DFT results

At the HISS + transition-state theory with a kT/h prefactor level, a Si dangling bond (backed by three O) near the interface of SiO2 on Si(001) under 1.5% biaxial tension (3.6 Å into the amorphous SiO2 from interface 2, total charge 0, reaction: Si• + H2 → Si-H + H) (remark: one path at one site in one model; the same calculation in HSE06 missed its lab check) shows a log10 of the zero-point-corrected forward rate per second (at 125 °C) of 8.3, a log10 of the zero-point-corrected forward rate per second (at 400 °C) of 10.4, a log10 of the zero-point-corrected reverse rate per second (at 125 °C) of 10.7 and a log10 of the zero-point-corrected reverse rate per second (at 400 °C) of 11.8.

At the rev-vdW-DF2//r²SCAN+rVV10 level, the reaction H* + H* → H2(g) (recombinative desorption) at an adatom and the nearest rest atom (Ge-H and Ge-H) on otherwise bare Ge(111) (2×2) adatom surface (A = 1.66 nm² per surface cell) (remark: r2SCAN+rVV10 missed its lab check on barriers; other bonds change too) shows an activation barrier of 1.09 eV and a reverse barrier (from the adsorbed products) of 0.93 eV.

According to r²SCAN, tetragonal (P42/nmc) Hf0.5Zr0.5O2 co-doped with 3.12 at.% Al and 3.12 at.% Ta (cation basis) (cell and ions relaxed to zero stress, single Hf15Zr15AlTaO64 SQS cell) (remark: the same calculation in r2SCAN+rVV10 missed its lab check; the tetragonal cell is distorted, and is tetragonal only on average; the cell is held, and may deform if free; functionals disagree widely) has a mean static permittivity (at fixed strain) of 45.8, a lowest principal static permittivity (at fixed strain) of 18.3, a middle principal static permittivity (at fixed strain) of 50.4 and a highest principal static permittivity (at fixed strain) of 68.6.

At the PBE0-D3(BJ)//ωB97X-D3(BJ) level, gaseous GaMe(NH2) (name: amido(methyl)gallium) (remark: not checked against measurements) shows a vertical ionization energy of 7.50 eV, an adiabatic ionization energy of 6.27 eV, a vertical electron affinity of 0.67 eV, an adiabatic electron affinity of 1.07 eV and an anion vertical detachment energy of 1.36 eV.

According to r²SCAN, an interstitial O2 molecule in amorphous InGaZnO4 (cooled at 270 K/ps) (at a site beside a void where it rests at charge 0 as a triplet O2 molecule, with O bonded to no metal, and O bonded to no metal) (remark: a learned potential made the glass; not checked against measurements, and a related check on crystals missed; one site in one model; includes a lasting rearrangement of the glass) has an effective correlation energy U of 0.15 eV.

At the GGA-PBEsol level, the band of the antisymmetric deformation of CH3 bonded to Si (16 modes per cell) on α-cristobalite SiO2(101) with 4.9 Si-CH3 per nm² (in-plane cell area of 1.6 nm²) (remark: not checked against measurements; rough, from few k-points) shows an infrared intensity (per cell, summed over both in-plane directions) of 76 km/mol.

At the RPBE//rev-vdW-DF2 level, the reaction Ru(C2H5)Cp(CO)2* + O* → Ru(C2H4)Cp(CO)2* + OH* on Ru(0001) precovered with 7.5 O per nm² (in-plane cell area 1.59 nm²) (remark: the clean surface's cell may differ in width) shows an energy of the transition state less that on the clean surface, both relative to the gas of 1.76 eV.

At the r²SCAN+rVV10 level, the 180° domain wall on (10-10) in wurtzite BeO (the zigzag inversion boundary IDB*, at -4% biaxial strain across the polar axis) (remark: not checked against measurements) shows a wall energy of 270.9 mJ/m², a barrier for the whole wall to move one step of 677.4 mJ/m², a field that removes the barrier for the whole wall to move at 0 K of 41 MV/cm and a change in polarization across the wall of 275.4 μC/cm².

According to r²SCAN+rVV10, a loss peak (mostly the Ge-H stretch of GeH bonded to Ge and two Si) in the infrared difference spectrum (after less before, reacting groups only, field normal to the surface, 20 cm-1 line width) of the step GeH3* → GeH* + H2(g) (at two bonded surface atoms (Ge-GeH3 and Ge-H)) on otherwise hydrogen-terminated Si(110) surface (in-plane cell area of 1.3 nm²) (remark: the product may have lower forms) has a harmonic wavenumber of 2059 cm-1.

At the RPBE level, the (10-13) twin boundary in WC-type TaN (remark: not checked against measurements) shows a grain boundary energy of 1.903 J/m².

According to LAK on r²SCAN geometries, a Zn atom (bonded to 4 O at 1.93 to 2.05 Å) in amorphous multicomponent oxide with In, Ga and Zn cations in a mole ratio of 2:2:1 (pristine structure from quench run 5) (remark: such values missed their lab check; a learned potential made the glass) has a quadrupole coupling C_Q of ⁶⁷Zn of -11.6 MHz.

According to ωB97M-V//ωB97X-D3(BJ), gaseous SiH2Cl (name: chlorosilyl radical) has a Si 3p share of the extra electron's orbital in the relaxed anion of 58 %, a Si 3s share of the extra electron's orbital in the relaxed anion of 21 %, a Cl 3p share of the extra electron's orbital in the relaxed anion of 10 %, a H 1s share of the extra electron's orbital in the relaxed anion of 8 % and a root-mean-square radius of the extra electron's orbital in the relaxed anion of 1.8 Å.

At the HSE06 on r²SCAN+rVV10 geometries level, tetragonal Hf0.5Zr0.5O2 in P42/nmc with La at 12.5% and Ge at 6.25% of the cation sites and O vacancies at 3.12% of the O sites for charge neutrality (cell and ions relaxed to zero stress, single Hf13Zr13La4Ge2O62 SQS cell) (remark: the same calculation in r2SCAN+rVV10 missed its lab check; the tetragonal cell is distorted, and is tetragonal only on average) shows an energy relative to the polar Pca21 phase of -24.7 meV per formula unit.

At the TASK level, substitutional C on the O site plus added H near the a-SiO2/a-InGaZnO4 heterointerface (interface model 2) (d_int = 1.7 Å (in a-SiO2, from interface #1)) (remark: one site in one model; the passivant doesn't stay bonded at the defect; includes a wider rearrangement of the stack; the same calculation in HSE06 missed its lab check) shows a transition level above valence band of amorphous InGaZnO4 (+3/+1) of 0.15 eV.

At the ωB97M-V//ωB97X-D3(BJ) level, the gas-phase ion-pair formation e⁻ + RuOCl2 → RuOCl⁺ + Cl⁻ + e⁻ (remark: not checked against measurements; a ground state's spin is unsure) shows a thermochemical threshold energy at 0 K of 8.93 eV.

According to LAK, H on O's site in a stack of amorphous SiO2 between Mo(110) electrodes with 1.8 more O per nm² (1.1 Å from the electrode's outer plane at interface 1, at a site bonded to 2 Mo + 1 Si, 8.9×10¹³ per cm²) (remark: one site in one model; the defect moves or rebonds away from this site; includes a wider rearrangement of the stack; not checked against measurements) has a formation energy at the electrode's Fermi level (against H2 molecules and O2 molecules) of 3.66 eV.